First-principles data

ZnAl2As2Te in C2221, (310) surface by r2SCAN => valence band maximum below the vacuum level 5.5 eV
(010) Gd$_{3}$K$_{3}$O$_{5}$NH surface in Cmc2$_{1}$ by r2SCAN => valence band maximum below the vacuum level 2.9 eV
(010) Fe$_{2}$MgO$_{4}$ surface in P2/c by r2SCAN => valence band maximum below the vacuum level 6.0 eV